Formula & Space group & Functional & Bandgap calculated with spin–orbit coupling (SOC) [eV] \\
\hline
YScHf2N4 & Imma & r²SCAN & 0.00 \\
SrCa₂Ag₂Sn₂ & R-3m & HSE & 0.00 \\